Computed values

As1 K1 Rb2 (P6₃/mmc), silicon substitutional on arsenic (Si_As), 1 of 8 replaced; GGA-PBEsol; substitution energy: 2.51 eV
(112̄0)-oriented H2 S1 Se1 Y2 surface (P3̄m1), film thickness 9.4 Å; GGA-PBEsol; surface energy: 1.19 J/m2
Ca2 Co1 Ni1 O2 (I4̄2m); TM (remark: doubtful: it includes the strain energy of another functional's geometry); energy of mixing from CaNiO and CaCoO in the P42/mmc structure: 24.18 meV/atom
PtPd3Ag2 (P21/m); GGA-PBEsol; bulk modulus: 185 GPa
(100)-oriented Cl2 F2 Fr2 Hg1 surface (I4/mmm), film thickness 9.9 Å; HISS; electron affinity: 2.31 eV
SrCu2In5 (C2/m), (010) surface, 7.8 Å film; r²SCAN+SOC; theoretical band gap: 0.00 eV
ordered ScZrSe₁.₅S₁.₅ (Pm); GGA-PBEsol; density of states within about 0.4 eV of the Fermi level: 0.295 states/eV per atom; shear modulus (Hill average): 36.86 GPa; Young's modulus (Hill average): 87.42 GPa; highest zone-centre vibration of the computed cell: 333.8 cm⁻¹; energy of mixing from ScZrSe3 and ScZrS3 in the P-6c2 structure: 2.951 meV/atom; Poisson's ratio (Hill average): 0.186
Mo1 Ni2 Si2 (P4/mbm), neutral missing silicon atom (V_Si), 30-atom supercell, referenced to the pure elements; HSE (remark: doubtful: it includes the strain energy of another functional's geometry); formation energy: 2.85 eV
ScRu4Sn6 (I-42m), (001) surface, 14.6 Å film; r²SCAN+D3(BJ); surface energy: 1.83 J/m2
(001)-oriented Cu1 In1 S3 Sr1 surface (P2₁/m), film thickness 8.1 Å; GGA-PBEsol; surface energy: 0.43 J/m2
(010)-oriented Ti4 W1 surface (P2₁/m), film thickness 6.9 Å; rev-vdW-DF2; theoretical band gap: 0.00 eV
Co2 La2 Mg3 (C2/m); r²SCAN; volume: 23.0 Å³/atom